crystal & space group & system & functional & remark & result \\
\hline
Fe₂PdPt₅ & I4/mmm & - & DFT-LDA & not the ground state & DOS near E_F (about ±0.4 eV) 1.130 states/eV per atom; spin polarization near E_F -40.24 %; Hill shear modulus 101.9 GPa; E_Hill 271.2 GPa; maximum site-projected spin moment 3.114 μ_B; MAE (positive for easy axis) 0.453 meV per atom \\
TaNbS₄ & Pm & - & HSE06+D3(BJ) & doubtful: the cells may differ in a second way, such as a distortion that only some of them made, so their differences needn't come from the stated change & DOS near E_F (about ±0.4 eV) 0.470 states/eV per atom \\
Ta₂RhAl₃ & P6₃/mmc & - & GGA-PBEsol & - & DOS near E_F (about ±0.4 eV) 0.593 states/eV per atom \\
HfTa2Nb3C6 & P3m1 & - & r2SCAN+rVV10+SOC & - & DOS near E_F (about ±0.4 eV) 0.312 states/eV per atom \\
Mn₃Cu₄Ge₂ & P6̄2m & silicon atom occupying a germanium lattice site (Si_Ge), 1 of 6 replaced & GGA-PBEsol & - & DOS near E_F (about ±0.4 eV) 0.601 states/eV per atom; spin polarization near E_F -32.44 %; total magnetic moment per cell 26.65 μ_B; maximum site-projected spin moment 2.977 μ_B \\
ZrNiAl & P6̄2m & gold atom occupying a nickel lattice site (Au_Ni) (6-fold site), 16.7% Au-doped & SCAN & - & DOS near E_F (about ±0.4 eV) 0.624 states/eV per atom \\
Pt5S5Se4Te & P3m1 & neutral Se vacancy (site 4 of 4), 45-atom cell & r2SCAN+rVV10 & - & DOS near E_F (about ±0.4 eV) 0.270 states/eV per atom \\
Nb₅Tl & Cmmm & - & HISS+SOC & - & DOS near E_F (about ±0.4 eV) 0.620 states/eV per atom \\
YZrBi & I4/mmm & Sb substituting for Bi, 1 in 10 & HSE06 hybrid DFT & - & DOS near E_F (about ±0.4 eV) 0.805 states/eV per atom \\
Zr₃IrRhAuZn₃ & P3 & indium atom occupying an iridium lattice site (In_Ir), 1 of 6 replaced & GGA-PBEsol & - & DOS near E_F (about ±0.4 eV) 0.583 states/eV per atom \\
Fe3Pt2Ni3 & Pmmm & neutral Ni vacancy (next to 4 Fe, 4 Ni and 4 Pt), 32-atom cell & r2SCAN meta-GGA & - & DOS near E_F (about ±0.4 eV) 0.595 states/eV per atom; spin polarization near E_F -51.88 %; maximum site-projected spin moment 3.324 μ_B \\
C15 TiCo₂ & - & rhodium atom occupying a titanium lattice site (Rh_Ti), 1 of 8 replaced & SOGGA & doubtful: the average over energy may be far from the value at the Fermi level itself, and can even change the other way & DOS near E_F (about ±0.4 eV) 1.399 states/eV per atom \\
Zr2AuZn & I4/mmm & - & HSE06 hybrid DFT & - & DOS near E_F (about ±0.4 eV) 0.822 states/eV per atom \\
hcp Ag & - & - & OFR2 & - & DOS near E_F (about ±0.4 eV) 0.278 states/eV per atom \\
Hf₅TiC₃N₃ & P3m1 & - & mBEEF & - & DOS near E_F (about ±0.4 eV) 0.242 states/eV per atom \\
TaWCr₄ & F4̄3m & - & HSE06 hybrid DFT & - & DOS near E_F (about ±0.4 eV) 0.859 states/eV per atom \\